[rev-vdW-DF2//r²SCAN+rVV10] (101) surface of α-cristobalite SiO₂ with a single-silanol density of 4.9 nm⁻², etch step (*O)3Si(OH) + HCOOH(g) → (*O)2Si(OCHO)(OH) + *OH (HCOOH breaking the Si-O back bond), 1.63 nm² slab model (remark: not checked against measurements): adsorption energy of the pre-reaction complex (negative if exothermic) = -0.79 eV, E(product) − E(separated reactants) = 0.77 eV, E(product) − E(separated reactants) at the best site found = -0.13 eV
[r²SCAN+rVV10] clean Si(001)-2×1, strained by −1.5% in its plane, reaction SiH2Cl2(g) → SiHCl2* + H* (dissociative adsorption) at the two atoms of one dimer (bare Si and bare Si), 2.29 nm² cell (remark: not checked against measurements): precursor-state adsorption energy before reaction (negative = bound) = -0.46 eV, energy of the product relative to the separated reactants = -2.36 eV